DFT results

ruthenium boride (Ru₂B) (space group P6₃/mmc), spin-orbit: if heavy | r2SCAN | resistivity at 300 K of a square wire 8 nm wide in r2SCAN, with any correction for spin-orbit coupling: 15.8 μΩ cm
Cr₃C₂N (space group P6̄2m), spin-orbit: if heavy | r2SCAN | resistivity at 300 K of a square wire 8 nm wide in r2SCAN, with any correction for spin-orbit coupling: 9.3 μΩ cm
Ti2NbGeC (space group Cmcm), spin-orbit: if heavy | r2SCAN | resistivity at 300 K of a square wire 8 nm wide in r2SCAN, with any correction for spin-orbit coupling: 30.0 μΩ cm
intermetallic RuPdAl₂ (space group P4/mmm), spin-orbit: if heavy | r2SCAN | resistivity at 300 K of a square wire 8 nm wide in r2SCAN, with any correction for spin-orbit coupling: 24.0 μΩ cm
Mg2Cu3Al (space group R-3m), spin-orbit: if heavy | r2SCAN | resistivity at 300 K of a square wire 8 nm wide in r2SCAN, with any correction for spin-orbit coupling: 16.4 μΩ cm
scandium aluminum arsenide (ScAl₇As) (space group P4/nmm), spin-orbit: if heavy | r2SCAN | resistivity at 300 K of a square wire 8 nm wide in r2SCAN, with any correction for spin-orbit coupling: 15.2 μΩ cm
intermetallic TiV₂Mo₆ (space group P3̄1m), spin-orbit: if heavy | r2SCAN | resistivity at 300 K of a square wire 8 nm wide in r2SCAN, with any correction for spin-orbit coupling: 13.2 μΩ cm
SrCu2Si2 (space group I4/mmm), spin-orbit: if heavy | r2SCAN | resistivity at 300 K of a square wire 8 nm wide in r2SCAN, with any correction for spin-orbit coupling: 18.5 μΩ cm
cobalt nickel gallium germanide (Co₂NiGaGe₂) (space group Cmmm), spin-orbit: if heavy | r2SCAN | resistivity at 300 K of a square wire 8 nm wide in r2SCAN, with any correction for spin-orbit coupling: 4.9 μΩ cm
titanium molybdenum silicide (TiMoSi₄) (space group P4/mmm), spin-orbit: if heavy | r2SCAN | resistivity at 300 K of a square wire 8 nm wide in r2SCAN, with any correction for spin-orbit coupling: 34.1 μΩ cm
ScSiSe (space group P4/nmm), spin-orbit: if heavy | r2SCAN | resistivity at 300 K of a square wire 8 nm wide in r2SCAN, with any correction for spin-orbit coupling: 33.9 μΩ cm
Mg₃B₅C (space group P6̄2m) | r2SCAN | resistivity at 300 K of a square wire 8 nm wide in r2SCAN, with any correction for spin-orbit coupling: 17.6 μΩ cm | Drude lifetime of the electrons at 300 K in r2SCAN, with any correction for spin-orbit coupling: 28.6 fs | phonon-limited resistivity at 77 K by Ziman's formula in r2SCAN, with any correction for spin-orbit coupling: 0.09 μΩ cm | plasma energy in r2SCAN, with any correction for spin-orbit coupling: 5.58 eV | rise of the phonon-limited resistivity with temperature at 300 K in r2SCAN, with any correction for spin-orbit coupling: 0.678 % per K | ratio of the highest to the lowest resistivity by direction in r2SCAN, with any correction for spin-orbit coupling: 2.25
ordered Zr₀.₅Ti₀.₅N (space group R3̄m), spin-orbit: if heavy | r2SCAN | resistivity at 300 K of a square wire 8 nm wide in r2SCAN, with any correction for spin-orbit coupling: 28.3 μΩ cm
Y4N3 (space group R-3m), spin-orbit: if heavy | r2SCAN | resistivity at 300 K of a square wire 8 nm wide in r2SCAN, with any correction for spin-orbit coupling: 42.5 μΩ cm
Ti₄CN₃ (space group Pm3̄m) | r2SCAN | resistivity at 300 K of a square wire 8 nm wide in r2SCAN, with any correction for spin-orbit coupling: 23.5 μΩ cm | Drude lifetime of the electrons at 300 K in r2SCAN, with any correction for spin-orbit coupling: 6.6 fs | phonon-limited resistivity at 77 K by Ziman's formula in r2SCAN, with any correction for spin-orbit coupling: 1.17 μΩ cm | plasma energy in r2SCAN, with any correction for spin-orbit coupling: 6.54 eV | rise of the phonon-limited resistivity with temperature at 300 K in r2SCAN, with any correction for spin-orbit coupling: 0.452 % per K | ratio of the highest to the lowest resistivity by direction in r2SCAN, with any correction for spin-orbit coupling: 1.00
Mg2PdZnGe2 (space group P-4m2), spin-orbit: if heavy | r2SCAN | resistivity at 300 K of a square wire 8 nm wide in r2SCAN, with any correction for spin-orbit coupling: 27.1 μΩ cm
ScGeO (space group P4/nmm), spin-orbit: if heavy | r2SCAN | resistivity at 300 K of a square wire 8 nm wide in r2SCAN, with any correction for spin-orbit coupling: 18.5 μΩ cm
Sc4ZrN4 (space group I4/m) | r2SCAN | resistivity at 300 K of a square wire 8 nm wide in r2SCAN, with any correction for spin-orbit coupling: 47.7 μΩ cm | Drude lifetime of the electrons at 300 K in r2SCAN, with any correction for spin-orbit coupling: 16.3 fs | phonon-limited resistivity at 77 K by Ziman's formula: 1.32 μΩ cm | plasma energy in r2SCAN, with any correction for spin-orbit coupling: 3.33 eV | rise of the phonon-limited resistivity with temperature at 300 K in r2SCAN, with any correction for spin-orbit coupling: 0.485 % per K | ratio of the highest to the lowest resistivity by direction in r2SCAN, with any correction for spin-orbit coupling: 1.65
lanthanum gallium germanide (La₂GaGe₂) (space group C2/m) | r2SCAN | resistivity at 300 K of a square wire 8 nm wide in r2SCAN, with any correction for spin-orbit coupling: 144.3 μΩ cm | Drude lifetime of the electrons at 300 K in r2SCAN, with any correction for spin-orbit coupling: 17.0 fs | phonon-limited resistivity at 77 K by Ziman's formula in r2SCAN, with any correction for spin-orbit coupling: 15.55 μΩ cm | plasma energy in r2SCAN, with any correction for spin-orbit coupling: 1.85 eV | rise of the phonon-limited resistivity with temperature at 300 K in r2SCAN, with any correction for spin-orbit coupling: 0.351 % per K | ratio of the highest to the lowest resistivity by direction: 1.81
NaCa₂Ga₂N₂F (space group Cmcm) | r2SCAN | resistivity at 300 K of a square wire 8 nm wide in r2SCAN, with any correction for spin-orbit coupling: 33.3 μΩ cm | Drude lifetime of the electrons at 300 K in r2SCAN, with any correction for spin-orbit coupling: 13.7 fs | phonon-limited resistivity at 77 K by Ziman's formula in r2SCAN, with any correction for spin-orbit coupling: 4.39 μΩ cm | plasma energy in r2SCAN, with any correction for spin-orbit coupling: 3.84 eV | rise of the phonon-limited resistivity with temperature at 300 K in r2SCAN, with any correction for spin-orbit coupling: 0.365 % per K | ratio of the highest to the lowest resistivity by direction: 83.31
zirconium silicide (Zr₂Si) (space group I4/mcm), spin-orbit: if heavy | r2SCAN | resistivity at 300 K of a square wire 8 nm wide in r2SCAN, with any correction for spin-orbit coupling: 20.0 μΩ cm
Cu4ZnAl (space group Amm2), spin-orbit: if heavy | r2SCAN | resistivity at 300 K of a square wire 8 nm wide in r2SCAN, with any correction for spin-orbit coupling: 12.2 μΩ cm
magnesium aluminum oxide (Mg₂Al₇O) (space group R3̄m), spin-orbit: if heavy | r2SCAN | resistivity at 300 K of a square wire 8 nm wide in r2SCAN, with any correction for spin-orbit coupling: 10.6 μΩ cm
NbSiB (space group Pmmm) | r2SCAN | resistivity at 300 K of a square wire 8 nm wide in r2SCAN, with any correction for spin-orbit coupling: 26.5 μΩ cm | Drude lifetime of the electrons at 300 K in r2SCAN, with any correction for spin-orbit coupling: 22.4 fs | phonon-limited resistivity at 77 K by Ziman's formula in r2SCAN, with any correction for spin-orbit coupling: 1.17 μΩ cm | plasma energy in r2SCAN, with any correction for spin-orbit coupling: 3.56 eV | rise of the phonon-limited resistivity with temperature at 300 K in r2SCAN, with any correction for spin-orbit coupling: 0.448 % per K | ratio of the highest to the lowest resistivity by direction: 2.51